Computed values

1. O vacancy in low-density a-InGaZnO₄ (density 5.24 g/cm³), 168-atom supercell, sample 3: DFT-r2SCAN (remark: a learned potential made the glass; not checked against measurements; the RPA puts such levels lower in energy; corrected for the glass's own relaxation) E_C − ε(+2/0) with each charge state at its lowest-energy site -0.27 eV